DFT results

[r2SCAN molecular dynamics] monoclinic HfO2(-111), initially bare, with O replaced by S at 6.9 per nm², recoil ejection of Hf from the surface, Hf atom 1.21 Å below the topmost atom, with 5 Hf-S bonds to the surface, recoil along the outward surface normal, 1.31 nm² cell, 0 K (remark: not checked against measurements): estimated outward kinetic energy of the ejected HfS3 after a recoil of 16.09 eV = 0.31 eV, estimated outward kinetic energy of the ejected HfS3 after a recoil of 16.97 eV = 0.80 eV, estimated outward kinetic energy of the ejected HfS3 after a recoil of 23.3 eV = 6.85 eV